Simulation summary

rock-salt HfC (space group Fm-3m), Pd substituting for Hf, 6.25% Pd
functional: DFT-r2SCAN
unit cell dimension a: 4.630 Å
average distance from the impurity site to the 6 nearest atoms: 2.337 Å
change in average atomic volume: -0.673 %

Cd3Ga2La2 (space group C2/m, No. 12)
functional: DFT-PBEsol
N(E) within ~0.4 eV of E_F: 0.637 states/eV per atom
shear modulus (VRH average): 28.90 GPa
VRH Young's modulus: 75.34 GPa
ν (Hill average): 0.303
v_L (polycrystal): 3.680 km/s
polycrystalline transverse sound velocity: 1.956 km/s

Al2As6Ga5Sb (space group R3m, No. 160), neutral antimony interstitial, 42-atom cell
functional: DFT-r2SCAN
remark: doubtful: the moment doesn't fit the electron count, so bands are partly filled on this k-mesh
total spin magnetic moment of the cell: 0.749 Bohr magnetons
largest single-site spin moment (m_max): 0.178 Bohr magnetons

Cl5Cs2IrO (space group Cmcm, No. 63), (0 0 1)-oriented surface, 17.3 Å film
functional: DFT-r2SCAN
electron affinity: 5.14 eV